Calculated properties

At the detailed balance with unit sticking on RPBE//rev-vdW-DF2 level, CH<sub>3</sub> surface species on an MoSi<sub>2</sub>(112) slab (tetragonal, Si-terminated) (remark: the same calculation in rev-vdW-DF2 missed its lab check on binding energies) shows a desorption rate constant at 200 °C, log10(k/s⁻¹) of -8.9, a desorption rate constant at 300 °C, log10(k/s⁻¹) of -4.6 and a desorption rate constant at 400 °C, log10(k/s⁻¹) of -1.5.

At the detailed balance with unit sticking on rev-vdW-DF2 level, SiH3F adsorbed on Mo(110) (remark: this method missed its lab check on binding energies) shows a desorption rate constant at 200 °C, log10(k/s⁻¹) of -9.9, a desorption rate constant at 300 °C, log10(k/s⁻¹) of -5.3 and a desorption rate constant at 400 °C, log10(k/s⁻¹) of -2.1.

At the detailed balance with unit sticking on optB88-vdW//rev-vdW-DF2 level, AlCl3 on the Al-terminated (001) surface of θ-phase CuAl2 (remark: the same calculation in rev-vdW-DF2 missed its lab check on binding energies) shows a desorption rate constant at 200 °C, log10(k/s⁻¹) of -3.4, a desorption rate constant at 300 °C, log10(k/s⁻¹) of -0.1 and a desorption rate constant at 400 °C, log10(k/s⁻¹) of 2.3.

At the detailed balance with unit sticking on r2SCAN+rVV10//rev-vdW-DF2 level, CH3CHCH2 adsorbed on Si-terminated tetragonal WSi2(112) (remark: the same calculation in rev-vdW-DF2 missed its lab check on binding energies) shows a desorption rate constant at 200 °C, log10(k/s⁻¹) of 2.2, a desorption rate constant at 300 °C, log10(k/s⁻¹) of 4.9 and a desorption rate constant at 400 °C, log10(k/s⁻¹) of 6.8.

According to detailed balance with unit sticking on r2SCAN+rVV10//rev-vdW-DF2, atomic I adsorbed on Si/Ti-terminated C54-TiSi2(131) (axes a < b < c) (remark: the same calculation in rev-vdW-DF2 missed its lab check on binding energies) has a desorption rate constant at 200 °C, log10(k/s⁻¹) of -20.1, a desorption rate constant at 300 °C, log10(k/s⁻¹) of -14.2 and a desorption rate constant at 400 °C, log10(k/s⁻¹) of -10.0.

At the detailed balance with unit sticking on r2SCAN+rVV10//rev-vdW-DF2 level, H<sub>2</sub>(ads) on Ru(0001) (remark: the same calculation in rev-vdW-DF2 missed its lab check on binding energies) shows a desorption rate constant at 200 °C, log10(k/s⁻¹) of 7.3, a desorption rate constant at 300 °C, log10(k/s⁻¹) of 8.5 and a desorption rate constant at 400 °C, log10(k/s⁻¹) of 9.3.

At the detailed balance with unit sticking on rev-vdW-DF2 level, HF(ads) on W(110) (remark: this method missed its lab check on binding energies) shows a desorption rate constant at 200 °C, log10(k/s⁻¹) of 11.0, a desorption rate constant at 300 °C, log10(k/s⁻¹) of 11.5 and a desorption rate constant at 400 °C, log10(k/s⁻¹) of 11.8.

According to detailed balance with unit sticking on optB88-vdW//rev-vdW-DF2, HCHO on the Al/Ni-terminated (110) surface of NiAl (remark: the same calculation in rev-vdW-DF2 missed its lab check on binding energies) has a desorption rate constant at 200 °C, log10(k/s⁻¹) of 4.8, a desorption rate constant at 300 °C, log10(k/s⁻¹) of 6.9 and a desorption rate constant at 400 °C, log10(k/s⁻¹) of 8.4.

At the detailed balance with unit sticking on rev-vdW-DF2 level, aluminum with 3 CH<sub>3</sub>CH(CH<sub>2</sub>)CH<sub>3</sub> ligands on the Al/Co-terminated CoAl(110) surface (remark: this method missed its lab check on binding energies; some starts fell apart, so it may be short-lived) shows a desorption rate constant at 200 °C, log10(k/s⁻¹) of -0.7, a desorption rate constant at 300 °C, log10(k/s⁻¹) of 2.8 and a desorption rate constant at 400 °C, log10(k/s⁻¹) of 5.2.

According to detailed balance with unit sticking on r2SCAN+rVV10//rev-vdW-DF2, NH<sub>3</sub>(ads) on Rh(111) (remark: the same calculation in rev-vdW-DF2 missed its lab check on binding energies; the slab's lower magnetic state isn't used) has a desorption rate constant at 200 °C, log10(k/s⁻¹) of 3.0, a desorption rate constant at 300 °C, log10(k/s⁻¹) of 5.1 and a desorption rate constant at 400 °C, log10(k/s⁻¹) of 6.5.

At the detailed balance with unit sticking on optB88-vdW//rev-vdW-DF2 level, AlH2(acac) adsorbed on Ir(111) (acac: acetylacetonate) (remark: the same calculation in rev-vdW-DF2 missed its lab check on binding energies; a bond is so stretched that an adsorbate may be little more than its pieces) shows a desorption rate constant at 200 °C, log10(k/s⁻¹) of -20.8, a desorption rate constant at 300 °C, log10(k/s⁻¹) of -14.1 and a desorption rate constant at 400 °C, log10(k/s⁻¹) of -9.4.

At the detailed balance with unit sticking on rev-vdW-DF2 level, SiCl<sub>3</sub>CH<sub>2</sub>CHCH<sub>2</sub> on the Ni/Si-terminated (111) surface of NiSi (remark: this method missed its lab check on binding energies) shows a desorption rate constant at 200 °C, log10(k/s⁻¹) of 0.8, a desorption rate constant at 300 °C, log10(k/s⁻¹) of 4.0 and a desorption rate constant at 400 °C, log10(k/s⁻¹) of 6.2.